Simulation summary

formula; symmetry; theory; remark; E_form [eV/atom]; lab value
YB₄ (yttrium boride); P4/mbm; PET-OMat-S (machine-learned potential); -; -0.59; formation enthalpy = -261.7 kJ/mol (UB4 type, 298 K, reaction calorimetry with Pt)
Ni-Cu-Al compound Ni₃Cu₂Al₅; P4/mmm; WC; doubtful: it includes the strain energy of another functional's geometry; -0.50; -
VWSi4; Cmmm; PBEsol; -; -0.50; -
Ba₄O₁₂PbSnZr₂; I4/mmm; PBE; doubtful: it includes the strain energy of another functional's geometry; -2.56; -